With HSE06 hybrid DFT, we obtain for the (10-1) surface of FeSn(PO4)2 (space group P21/m) (ending in 2 O over SnO, from the bulk band edges) an E<sub>vac</sub> − E<sub>CBM</sub> of 4.29 eV.

Calculations on the SrGa<sub>2</sub>As<sub>2</sub>(001) surface (space group P2/m) (terminated by Ga over As and Sr, from the bulk band edges) with HSE06 hybrid DFT yield an E<sub>vac</sub> − E<sub>CBM</sub> of 2.68 eV.

Calculations on the chalcopyrite MgSnAs<sub>2</sub>(001) surface (space group I-42d) (terminated by a half layer of As over MgSn, from the bulk band edges) with r²SCAN+rVV10 yield an E<sub>vac</sub> − E<sub>CBM</sub> of 4.36 eV.

With r2SCAN meta-GGA, we obtain for the (01-12) surface of Sr3ZnPtO6 (space group R-3c) (ending in O over SrZn, from the bulk band edges) an E<sub>vac</sub> − E<sub>CBM</sub> of 1.81 eV.

With r2SCAN meta-GGA, we obtain for the GeF<sub>3</sub>(100) surface (space group Fm-3m) (terminated by F over Ge<sub>2</sub>F<sub>4</sub>, from the bulk band edges) an E<sub>vac</sub> − E<sub>CBM</sub> of 4.32 eV.

With r2SCAN meta-GGA, we obtain for the (100) surface of Ba3V4O13 (space group C2/c) (ending in Ba over 2 O, from the bulk band edges) an E<sub>vac</sub> − E<sub>CBM</sub> of 2.50 eV.

With r2SCAN meta-GGA, we obtain for the (310) surface of Bi12GeO20 (space group I23) (ending in Bi (out of Bi2O3) over half a plane of O, 3 O, half a plane of O, O, BiO3 (out of Bi2O3) and BiO, from the bulk band edges) an E<sub>vac</sub> − E<sub>CBM</sub> of 2.41 eV.

With r2SCAN meta-GGA, we obtain for the (010) surface of SrCa(CO3)2 (space group Pmc21) (ending in O over 2 O, from the bulk band edges) an E<sub>vac</sub> − E<sub>CBM</sub> of 0.72 eV.

Calculations on the (001) surface of C4H6DyFO6 (space group C2/m) (ending in half a plane of F over 2 H, from the bulk band edges) with r²SCAN+rVV10 (remark: 4f levels left out) yield an E<sub>vac</sub> − E<sub>CBM</sub> of 2.58 eV.

Calculations on the (001) surface of K3Os(SO2)(CN)4·H2O (space group P-1) (ending in H (out of NH) over H, O, 2 K, 2 N, O, 2 C, N (out of NH) and S, from the bulk band edges) with HSE06 hybrid DFT yield an E<sub>vac</sub> − E<sub>CBM</sub> of 1.99 eV.

Calculations on the LuTa<sub>3</sub>O<sub>9</sub>(001) surface (space group P2<sub>1</sub>/m) (terminated by 2 O over Lu, from the bulk band edges) with r2SCAN meta-GGA yield an E<sub>vac</sub> − E<sub>CBM</sub> of 3.55 eV.

Calculations on the (112) surface of Ag2HgSiTe4 (space group I-42m) (ending in Te over Ag2HgSi, from the bulk band edges) with HSE06 hybrid DFT yield an E<sub>vac</sub> − E<sub>CBM</sub> of 5.35 eV.